Calculations on the (1 0 2) face of Al$_{3}$O$_{6}$Sc in Pna2$_{1}$, no. 33 with r2SCAN meta-GGA yield a surface energy of 1.75 J/m².
With r2SCAN meta-GGA, we obtain for the (0001) surface of Pa2C in P-3m1 a surface energy of 0.91 J/m².
Calculations on the (20-21) face of Co$_{3}$LaPt$_{2}$ in P6/mmm, no. 191 with r2SCAN meta-GGA yield a surface energy of 1.48 J/m².
With r2SCAN meta-GGA, we obtain for the (11-22) face of B$_{2}$Co$_{3}$Y in P6/mmm, no. 191 a surface energy of 2.47 J/m².